Simulation summary

Bi substituting for Sn (Bi_Sn) in ordered Sn0.5Ge0.5Se (space group Pmn21) (doped with 25% bismuth) was studied in rev-vdW-DF2, where its lattice constant a equals 4.000 Å, its unit-cell parameter b equals 11.45 Å, its c-axis lattice parameter equals 4.407 Å, its mean distance between the dopant and its 3 nearest neighbours equals 2.888 Å and its atomic volume change ΔΩ/Ω0 equals -0.341 %.
Within GGA-PBEsol, Zn substituting for Co (Zn_Co) in B20 CoSi (space group P213) (substitution level 1/16) is found to have a lattice constant a of 4.412 Å, a mean distance between the dopant and its 13 nearest neighbours of 2.564 Å and an atomic volume change ΔΩ/Ω0 of 1.731 %.